compound & system & method & remark & result \\
\hline
a shorted capacitor of tetragonal (P4mm) BaTiO3 (001) on SrO-ended SrRuO3(001) and under Pd(001) & 17 cation planes thick, ending in TiO2, cubic perovskite SrRuO3 and fcc Pd strained to fit the film, abrupt single-domain model, polarized away from the top interface, at the interface that the polarization points away from & r2SCAN+rVV10 & not checked against measurements & interlayer spacing between the last cation layer of the film and the first electrode layer 2.21 Å; electrode rumpling (first atomic layer) 0.00 Å; Bader charge summed over the near half of the electrode, per interface area 0.73 e/nm²; mean QTAIM charge of the outermost O atoms in the film -1.18 e; maximum height of the film's O atoms above its outermost cation plane 0.09 Å \\
wurtzite-structured Zn0.67Mg0.33O(0001) thin film with tungsten-terminated WN(0001) top and bottom electrodes shorted together & 8 cation planes thick, ordered alloy with zigzag chains of the rarer cation, NiAs-type WN strained to fit the film, single domain, at the interface that the polarization points toward & r2SCAN+rVV10 & not checked against measurements; an interface reacted; the film reconstructed here & interlayer spacing between the last cation layer of the film and the first electrode layer 2.43 Å; electrode rumpling (first atomic layer) 0.05 Å; Bader charge summed over the near half of the electrode, per interface area 2.29 e/nm²; mean QTAIM charge of the outermost O atoms in the film -1.37 e; maximum height of the film's O atoms above its outermost cation plane 1.12 Å \\
a shorted capacitor of polar (Pca21) Hf0.5Zr0.5O2 (001) between RuAl(110) electrodes & 8 cation planes thick, ordered alloy, CsCl-type RuAl strained to fit the film, abrupt single-domain model, polarization counted from cubic fluorite, with 1/2 O removed for each outermost cation at its top interface, polarized toward the top interface, at the interface that the polarization points away from & r2SCAN+rVV10 & not checked against measurements & interlayer spacing between the last cation layer of the film and the first electrode layer 2.72 Å; electrode rumpling (first atomic layer) 0.27 Å; Bader charge summed over the near half of the electrode, per interface area 4.04 e/nm²; mean QTAIM charge of the outermost O atoms in the film -1.40 e; maximum height of the film's O atoms above its outermost cation plane 1.57 Å \\
shorted metal-ferroelectric-metal structure of Pca2_1 Hf0.5Zr0.5O2(001) with O-terminated RuO2(100) as top and bottom electrodes & 8 cation planes thick, ordered alloy, rutile RuO2 strained to fit the film, abrupt single-domain model, polarization counted from cubic fluorite, with 1/2 O added for each outermost cation at its top interface, polarized away from the top interface, at the interface that the polarization points away from & r2SCAN+rVV10 & not checked against measurements; the film became distorted at an interface; the film reconstructed here & interlayer spacing between the last cation layer of the film and the first electrode layer 2.03 Å; electrode rumpling (first atomic layer) 0.64 Å; Bader charge summed over the near half of the electrode, per interface area 0.98 e/nm²; mean QTAIM charge of the outermost O atoms in the film -0.91 e; maximum height of the film's O atoms above its outermost cation plane 1.51 Å \\
wurtzite Al0.67Sc0.33N(0001) film sandwiched between two Mo(110) electrodes under short-circuit boundary conditions & 8 cation planes thick, ordered alloy with zigzag chains of the rarer cation, bcc Mo strained to fit the film, single domain, with 1/3 O added for each outermost cation at its top interface, polarized away from the top interface, at the interface that the polarization points away from & r2SCAN+rVV10 & not checked against measurements; an interface reacted & interlayer spacing between the last cation layer of the film and the first electrode layer 2.79 Å; electrode rumpling (first atomic layer) 0.73 Å; Bader charge summed over the near half of the electrode, per interface area 6.22 e/nm²; mean QTAIM charge of the outermost N atoms in the film -1.85 e; mean QTAIM charge of the outermost O atoms in the film -1.46 e; maximum height of the film's N atoms above its outermost cation plane 2.80 Å \\
a shorted capacitor of polar (Pca21) ZrO2 (001) between Mo(110) electrodes & 8 cation planes thick, bcc Mo strained to fit the film, abrupt single-domain model, polarization counted from cubic fluorite, with 1/2 H added for each outermost cation at its top interface, polarized away from the top interface, at the interface that the polarization points toward & r2SCAN+rVV10 & not checked against measurements; the film reconstructed here & interlayer spacing between the last cation layer of the film and the first electrode layer 2.57 Å; electrode rumpling (first atomic layer) 0.33 Å; Bader charge summed over the near half of the electrode, per interface area 0.43 e/nm²; mean QTAIM charge of the outermost O atoms in the film -1.26 e; maximum height of the film's O atoms above its outermost cation plane 1.13 Å \\
a shorted capacitor of wurtzite Al0.67Sc0.33N (0001) on Mo(110) and under Ru(0001) & 8 cation planes thick, ordered alloy with zigzag chains of the rarer cation, bcc Mo and hcp Ru strained to fit the film, abrupt single-domain model, polarized toward the top interface, at the interface that the polarization points away from & r2SCAN+rVV10 & not checked against measurements & interlayer spacing between the last cation layer of the film and the first electrode layer 2.55 Å; electrode rumpling (first atomic layer) 0.29 Å; Bader charge summed over the near half of the electrode, per interface area 3.36 e/nm²; mean QTAIM charge of the outermost N atoms in the film -2.01 e; maximum height of the film's N atoms above its outermost cation plane 0.86 Å \\